Calculated properties

cubic Ti3Te(111) slab (space group Pm-3m), slab thickness = 11.8 Å; mBEEF; workfunction 3.9 eV
tetragonal Ni4Rh5(001) slab (space group I4/mmm), slab thickness = 7.3 Å; HSE06 (remark: doubtful); workfunction 4.4 eV
hexagonal Al3AuY3Ge2(10-10) slab (space group P-62m), slab thickness = 12.1 Å; r2SCAN+SOC; workfunction 2.9 eV
Ni2YSb2, thin film exposing the (100) face, with a thickness of about 9 Å, orientation given in the ordered crystal's own axes; HSE06; workfunction 4.3 eV
tetragonal InAu3Sb2(110) slab (space group I4/mmm), slab thickness = 8.4 Å; r2SCAN+D3(BJ); workfunction 4.4 eV
orthorhombic SnAu(100) slab (space group Pnma), slab thickness = 17.3 Å; HSE06; workfunction 4.3 eV
tetragonal CuRh5Fe4(101) slab (space group P4/mmm), slab thickness = 11.7 Å; r2SCAN; workfunction 4.0 eV
orthorhombic NpSi(001) slab (space group Cmcm), slab thickness = 17.0 Å; HISS; workfunction 4.0 eV
monoclinic NbTa3C(110) slab (space group C2/m), slab thickness = 12.5 Å; PBEsol; workfunction 3.6 eV
La2Ni3Si2 (space group C2/m), (110) surface, 10.4 Å film; LDA; workfunction 3.1 eV
monoclinic aluminum antimonide(010) slab (space group Cm), slab thickness = 9.6 Å; HISS; workfunction 4.5 eV [experimental value: AlSb (zincblende, F-43m): work function = 4.86 eV]
tetragonal MoW2Ta3(110) slab (space group P4/mmm), slab thickness = 9.1 Å; SCAN+rVV10; workfunction 4.9 eV
MoNiCu2 (space group P4mm), (110) surface, 3.7 Å film; MS-PBEl; workfunction 4.4 eV
CrB-type niobium monoboride(100) slab, slab thickness = 4.9 Å; PBEsol; workfunction 3.9 eV [experimental value: NbB (Cmcm): work function = 3.61 eV (298 K)]
trigonal Ga2Au2CaSr(11-20) slab (space group P-3m1), slab thickness = 4.6 Å; rev-vdW-DF2; workfunction 3.4 eV
Ta2Ru (space group P4/mmm), (110) surface, 9.0 Å film; BEEF-vdW; workfunction 4.7 eV
rhombohedral Cu3Sr(11-20) slab (space group R-3m), slab thickness = 8.3 Å; r2SCAN+D3(BJ); workfunction 3.4 eV
tetragonal IrTaCa(101) slab (space group P4/nmm), slab thickness = 7.5 Å; r2SCAN; workfunction 3.6 eV
Sr2Cu (space group I4/mcm), (100) surface, 11.4 Å film; PBEsol (remark: doubtful: the cells may differ in a second way, such as a distortion that only some of them made, so their differences needn't come from the stated change); workfunction 2.5 eV
MoRu3Si2, (110) film, about 8 Å thick (on the ordered crystal's own axes), with Ni for the outermost Ru; PBEsol; workfunction 4.6 eV
rhombohedral AlCu6(0001) slab (space group R-3m), slab thickness = 14.3 Å; PBEsol; workfunction 4.9 eV
trigonal AgCo2(10-11) slab (space group P-3m1), slab thickness = 8.9 Å; PBEsol; workfunction 4.8 eV
cubic FeVTa2(110) slab (space group Fm-3m), slab thickness = 4.3 Å; r2SCAN; workfunction 4.5 eV
W2SeTe3, point defect Te_Se (q = 0) in a sheet, cell size N_atoms = 36; PBEsol (remark: doubtful); workfunction 4.3 eV